DFT results

An O atom (neighbours Zn at 2.05 Å (which has 5 O), In at 2.10 Å (5 O), Zn at 2.14 Å (6 O), In at 2.45 Å (5 O); 2.91 Å from the defect) at an O vacancy (charge +1; the missing O was bonded to 3 In; nearest metals In at 1.8 Å, In at 2.3 Å, In at 2.4 Å, Ga at 2.9 Å and Ga at 3.5 Å) in a-InGaZnO4 (cooling rate 3 K/ps) was studied in LAK on r2SCAN geometries (remark: not checked against measurements; a learned potential made the glass; it may ionize in a larger cell; this form is never the stable one in HSE06), where its isotropic ¹⁷O hyperfine coupling equals -93.0 MHz, its principal ¹⁷O hyperfine value (smallest in size) equals -79.0 MHz, its principal ¹⁷O hyperfine value (middle in size) equals -80.0 MHz and its principal ¹⁷O hyperfine value (largest in size) equals -120 MHz.